Computed values

LDA predicts that Sc4Sb2GeP (P-3m1) (remark: doubtful: it includes the strain energy of another functional's geometry) has an energy of formation of -1.0 eV/atom.

MACE-MPA-0 (machine-learned potential) gives NiRuSi3Ti (Pm) an energy of formation of -0.5 eV/atom.

HSE06+D3(BJ) gives C4HP5 (P2_1/c) (remark: doubtful: it includes the strain energy of another functional's geometry) an energy of formation of 0.7 eV/atom.

mBEEF gives Co4Ge2Si2Zr3 (Immm) (remark: doubtful: it includes the strain energy of another functional's geometry) an energy of formation of -0.8 eV/atom.

PET-MAD-S 1.6 (machine-learned potential) predicts that Ti15Cd6Bi2As (Fmmm) has an energy of formation of -0.1 eV/atom.

PBEsol predicts that AgCsPdSe2 (Imm2) has an energy of formation of -0.3 eV/atom.

LAK predicts that CoHf4P (P4/mcc) (remark: doubtful: it includes the strain energy of another functional's geometry) has an energy of formation of -0.5 eV/atom.

RPA@r2SCAN predicts that AgPS2 (P4mm) has an energy of formation of -0.1 eV/atom.

revTPSS gives GeO8Si2Zr (I-42m) (remark: doubtful: it includes the strain energy of another functional's geometry) an energy of formation of -2.3 eV/atom.

PBEsol predicts that BaCl4Pb (P4/mmm) has an energy of formation of -1.9 eV/atom.

HSE06 predicts that Y2OsNiGe4 (Amm2) has an energy of formation of -0.6 eV/atom.

rev-vdW-DF2 predicts that AsBi2Se2 (C2/m) has an energy of formation of -0.2 eV/atom.

LAK gives AsBaPb (P2_1/m) (remark: doubtful: it includes the strain energy of another functional's geometry) an energy of formation of -0.7 eV/atom.

PBEsol predicts that CdInNaS4Zn (P1) (P1 order with 60% unlike pairs) (remark: doubtful: it relaxed to a cell whose proportions differ from the given one's by over 8%) has an energy of formation of -0.7 eV/atom.

PBEsol predicts that ordered Zn0.5Hg0.5Se0.25Te0.75 (P3m1) has an energy of formation of -0.3 eV/atom.

PBEsol predicts that Al5Ni2Ti (P2/m) has an energy of formation of -0.3 eV/atom.